Formula & Symmetry & Functional & Result \\
\hline
Li$_{3}$FeCr$_{2}$O$_{6}$ & C2/m & r2SCAN+U & shear modulus 84 GPa; elastic modulus (E) 209 GPa \\
Mg$_{2}$MnFe$_{3}$ & R-3m & DFT (r2SCAN) & bulk modulus K 76 GPa \\